Calculated properties

According to r²SCAN, orthorhombic yttrium platinum oxide Y3PtO (No. 63) has an absorptive part of the interband relative permittivity at 3 eV of 5.2 and an absorptive part of the interband relative permittivity at 5 eV of 6.8. According to r²SCAN+rVV10, tetragonal silver gold tin telluride Ag2AuSnTe4 (No. 121) has an absorptive part of the interband relative permittivity at 0.5 eV of 7.6, an absorptive part of the interband relative permittivity at 0.75 eV of 11, an absorptive part of the interband relative permittivity at 1 eV of 6.8, an absorptive part of the interband relative permittivity at 1.25 eV of 8.1, an absorptive part of the interband relative permittivity at 1.5 eV of 8.4 and an absorptive part of the interband relative permittivity at 2 eV of 5.0. At the r²SCAN level, orthorhombic La-Au-Al compound LaAu3Al2 (No. 63) shows an absorptive part of the interband relative permittivity at 3 eV of 14 and an absorptive part of the interband relative permittivity at 5 eV of 6.2. At the r²SCAN+rVV10 level, monoclinic C10H8Br4Cu2S8 (No. 14) shows an absorptive part of the interband relative permittivity at 0.5 eV of 8.6, an absorptive part of the interband relative permittivity at 0.75 eV of 2.0, an absorptive part of the interband relative permittivity at 1 eV of 0.67, an absorptive part of the interband relative permittivity at 1.25 eV of 1.2, an absorptive part of the interband relative permittivity at 1.5 eV of 2.0 and an absorptive part of the interband relative permittivity at 2 eV of 0.40. According to r²SCAN, orthorhombic Hf-Pd compound HfPd2 (No. 63) has an absorptive part of the interband relative permittivity at 0.5 eV of 48, an absorptive part of the interband relative permittivity at 0.75 eV of 31, an absorptive part of the interband relative permittivity at 1 eV of 19, an absorptive part of the interband relative permittivity at 1.25 eV of 13, an absorptive part of the interband relative permittivity at 1.5 eV of 14 and an absorptive part of the interband relative permittivity at 2 eV of 17. At the r²SCAN level, tetragonal strontium scandium palladium antimonide Sr2ScPd3Sb4 (No. 115) shows an absorptive part of the interband relative permittivity at 0.5 eV of 22, an absorptive part of the interband relative permittivity at 0.75 eV of 12, an absorptive part of the interband relative permittivity at 1 eV of 12, an absorptive part of the interband relative permittivity at 1.25 eV of 11, an absorptive part of the interband relative permittivity at 1.5 eV of 8.8 and an absorptive part of the interband relative permittivity at 2 eV of 8.9. According to r²SCAN, monoclinic Mg-Au-Ga compound Mg5Au2Ga5 (No. 12) has an absorptive part of the interband relative permittivity at 0.5 eV of 94, an absorptive part of the interband relative permittivity at 0.75 eV of 55, an absorptive part of the interband relative permittivity at 1 eV of 37, an absorptive part of the interband relative permittivity at 1.25 eV of 29, an absorptive part of the interband relative permittivity at 1.5 eV of 27 and an absorptive part of the interband relative permittivity at 2 eV of 25. At the r²SCAN level, orthorhombic Sr-La-Mg-Pt compound SrLaMg4Pt2 (No. 38) shows an absorptive part of the interband relative permittivity at 3 eV of 8.8 and an absorptive part of the interband relative permittivity at 5 eV of 4.1. According to r²SCAN, orthorhombic titanium molybdenum carbide Ti2MoC3 (No. 62) has an absorptive part of the interband relative permittivity at 0.5 eV of 88, an absorptive part of the interband relative permittivity at 0.75 eV of 48, an absorptive part of the interband relative permittivity at 1 eV of 32, an absorptive part of the interband relative permittivity at 1.25 eV of 19, an absorptive part of the interband relative permittivity at 1.5 eV of 15 and an absorptive part of the interband relative permittivity at 2 eV of 12. At the r²SCAN level, orthorhombic Ba-Mg-Al compound BaMg2Al (No. 63) shows an absorptive part of the interband relative permittivity at 0.5 eV of 35, an absorptive part of the interband relative permittivity at 0.75 eV of 27, an absorptive part of the interband relative permittivity at 1 eV of 26, an absorptive part of the interband relative permittivity at 1.25 eV of 25, an absorptive part of the interband relative permittivity at 1.5 eV of 26 and an absorptive part of the interband relative permittivity at 2 eV of 23. According to r²SCAN, orthorhombic Mg-Pd-Au compound Mg3Pd3Au2 (No. 47) has an absorptive part of the interband relative permittivity at 0.5 eV of 54, an absorptive part of the interband relative permittivity at 0.75 eV of 35, an absorptive part of the interband relative permittivity at 1 eV of 36, an absorptive part of the interband relative permittivity at 1.25 eV of 35, an absorptive part of the interband relative permittivity at 1.5 eV of 28 and an absorptive part of the interband relative permittivity at 2 eV of 14. According to r²SCAN, hexagonal Li-Pt compound LiPt (No. 187) has an absorptive part of the interband relative permittivity at 3 eV of 4.5 and an absorptive part of the interband relative permittivity at 5 eV of 6.3.